First-principles data

| crystal | space group | system | functional | remark | surface energy per unit area [J m-2] |
|---|---|---|---|---|---|
| RuO2 | P42/mnm, no. 136 | (100) surface, thickness t = 6.7 Å | AM05 | doubtful: it includes the strain energy of another functional's geometry | 1.6 |
| Ni2Si | Pnma | (010) surface, 5.6 Å film | MACE-MPA-0 (machine-learned potential) | - | 2.1 |
| BaCP2 | R-3m | (10-10) surface, 6.0 Å film | MACE-MPA-0 (machine-learned potential) | - | 0.1 |
| ScZnAlO4 | R3m, no. 160 | (11-20) surface, thickness t = 8.0 Å | MACE-MPA-0 (machine-learned potential) | - | 1.1 |
| TaW2 | P-3m1, no. 164 | (10-10) surface, thickness t = 3.9 Å | EAM (force field) | - | 2.9 |
| LaAuAl3 | I4mm, no. 107 | (100) surface, thickness t = 8.8 Å | MACE-MPA-0 (machine-learned potential) | - | 1.1 |
| ZnSnN2 | R3m, no. 160 | (11-20) surface, thickness t = 6.8 Å | PBE+D3(BJ) | doubtful: it includes the strain energy of another functional's geometry | 1.5 |
| Os2P2NCl | Pc, no. 7 | (010) surface, thickness t = 16.8 Å | SevenNet-l3i5+D3(BJ) (machine-learned potential) | - | 0.3 |